Simulation summary

At the r²SCAN level, a vacancy of O next to a vacancy of Zr in HfZrO4 (Pc) (polar orthorhombic phase, Hf and Zr in alternate (001) planes, charge -2, on the O site with 2 Zr at 2.04 to 2.16 Å and 1 Hf at 2.13 Å, atom: Zr with 6 O at 2.00 to 2.26 Å, 2.4 Å from the defect) shows a Bader charge of Zr (ground state) of 2.62 e and a change in the Bader charge of Zr (from the perfect crystal) of -0.05 e.
At the r²SCAN level, Zn on Zr's site in monoclinic ZrO2 (P21/c) (charge -2, atom: Zr with 7 O at 1.98 to 2.31 Å, 3.8 Å from the defect) shows a Bader charge of Zr (ground state) of 2.64 e and a change in the Bader charge of Zr (from the perfect crystal) of -0.03 e.
According to r2SCAN on r2SCAN+rVV10 geometries, a Zr atom (in C7H13N2Zr; bonded to 2 N and 5 C, and to O of the surface) of the adsorbed product of the step O-Zr(C5H5)(NMe2)2* + NH3 → O-Zr(C5H5)(NH2)(NMe2)* + HNMe2 (earlier: ZrCp(NMe2)3 binds at O-H and loses NMe2 as HNMe2) on OH-terminated α-cristobalite SiO2(101) bearing 4.9 single Si–OH groups per square nanometer (surface concentration Γ = 0.61 nm⁻²) (remark: the product may have lower forms) has a Bader charge of Zr (ground state) of 2.36 e, a Bader charge of Zr (with the core hole, counting its charge) of 2.28 e and an adsorbate's gain of Bader electrons with the core hole (which overstates the charge transfer) of 0.21.
At the r2SCAN on r2SCAN+rVV10 geometries level, a Zr atom (bonded to 4 Cl, and to 2 N of the surface) of intact adsorbed ZrCl4 on clean (10-10)-oriented AlN surface (surface concentration Γ = 1.08 nm⁻²) (remark: less sure, as electrons probably drifted into a level that the hole pulls down) shows a Bader charge of Zr (with the core hole, counting its charge) of 2.20 e and an adsorbate's gain of Bader electrons with the core hole (which overstates the charge transfer) of 0.71.
According to r2SCAN on r2SCAN+rVV10 geometries, a Zr atom (in C6H18N3Zr; bonded to 3 N, and to 3 O of the surface) of reacted ZrCp(NMe2)3 (split into C6H18N3Zr (on Al and O) and C5H5 (on Al)) on bare, unpassivated (0001) surface of the α polymorph of Al2O3 (surface concentration Γ = 0.73 nm⁻²) (remark: other products may be lower) has a Bader charge of Zr (ground state) of 2.50 e.
According to r2SCAN on r2SCAN+rVV10 geometries, a Zr atom (in Cl2Zr; bonded to 2 Cl, and to 3 Si of the surface) of reacted ZrCl4 (split into Cl2Zr (on Si) and 2 × Cl (on Si)) on bare (100)-oriented silicon surface with asymmetric dimers in a primitive (2×2) pattern (surface concentration Γ = 0.85 nm⁻²) (remark: other products may be lower; less sure, as electrons probably drifted into a level that the hole pulls down) has a Bader charge of Zr (with the core hole, counting its charge) of 1.54 e and an adsorbate's gain of Bader electrons with the core hole (which overstates the charge transfer) of 0.95.
According to r²SCAN, Zr substituting for Si at the (0001) single Shockley-type stacking fault, (4,2) in Zhdanov notation, in carborundum (P6_3mc, #186) (6H stacking, Zhdanov indices ordered towards the Si face, total charge 0 e) has a Bader charge of Zr (on the site nearest the fault plane) of 2.02 e, a distance from Zr to its nearest atom (on the site nearest the fault plane) of 2.105 Å, a Bader charge of Zr (far from the fault) of 2.06 e, a distance from Zr to its nearest atom (far from the fault) of 2.109 Å and a relaxation volume (far from the fault) of 10.8 Å³.
At the r2SCAN on r2SCAN+rVV10 geometries level, a Zr atom (bonded to 4 Cl, and to 5 Cu of the surface) of intact adsorbed ZrCl4 on bare Cu(111) surface (surface concentration Γ = 1.14 nm⁻²) shows a Bader charge of Zr (ground state) of 2.06 e, a Bader charge of Zr (with the core hole, counting its charge) of 1.69 e and an adsorbate's gain of Bader electrons with the core hole (which overstates the charge transfer) of 1.19.
According to r2SCAN on r2SCAN+rVV10 geometries, a Zr atom (bonded to 4 Cl, and to 2 Si and 3 Ni of the surface) of intact adsorbed ZrCl4 on NiSi(010) (clean surface, Pnma indexing, b = shortest axis) (surface concentration Γ = 0.89 nm⁻²) (remark: the thin slab distorts; the surface is metastable, as it has a lower form; a bond of the surface opens) has a Bader charge of Zr (ground state) of 2.05 e, a Bader charge of Zr (with the core hole, counting its charge) of 1.66 e and an adsorbate's gain of Bader electrons with the core hole (which overstates the charge transfer) of 1.24.
At the r²SCAN level, a Zr atom (bonded to 6 O at 2.03 to 2.42 Å and 1 N at 2.32 Å; 2.5 Å into the amorphous ZrO2 from the electrode's outer plane) in a stack of amorphous ZrO2 layer between (001)-oriented TiN electrodes (remark: one small model of the interface; the stack has a lower, rebuilt form) shows a Bader charge of Zr (ground state) of 2.63 e and a gain of electrons on the atom with a core hole (in the bands within about 1 eV of the Fermi level) of 0.88.
According to r²SCAN, Zr at an W site in a-W2N (averaged over the different sites) (remark: a learned potential made the glass) has a Bader charge of Zr of 1.39 e, a Bader volume of Zr of 12.8 Å³, a magnetic moment of Zr of 0.0 μB and a distance from Zr to its nearest atom of 2.41 Å.
At the r2SCAN (VASP) level, Zr on Ag's site at the intrinsic stacking fault on (111) in Ag (Fm-3m) shows a Bader charge of Zr (on the site nearest the fault plane) of 1.6 e, a shortest Zr-Ag distance (on the site nearest the fault plane) of 2.926 Å, a displacement of Zr off its site (on the site nearest the fault plane) of 0.00 Å, a Bader charge of Zr (far from the fault) of 1.6 e, a shortest Zr-Ag distance (far from the fault) of 2.925 Å and a displacement of Zr off its site (far from the fault) of 0.00 Å.
At the r2SCAN on r2SCAN+rVV10 geometries level, a Zr atom (in C6H18N3Zr; bonded to 3 N, and to 2 O of the surface) of the adsorbed product of the step O-H* + Zr(NMe2)4 → O-Zr(NMe2)3* + HNMe2 on hydroxylated monoclinic HfO2(-111), with 2.3 terminal OH and 2.3 bridging OH per nm² (coverage 0.76 per nm²) (remark: the product may have lower forms) shows a Bader charge of Zr (ground state) of 2.43 e, a Bader charge of Zr (with the core hole, counting its charge) of 2.37 e and an adsorbate's gain of Bader electrons with the core hole (which overstates the charge transfer) of 0.39.